DFT results

Q: What does revPBE+U give for zinc-blende CuBr(1 1 0) (3.9 Å film)?
A: The valence band maximum below the vacuum level is 5.02 eV.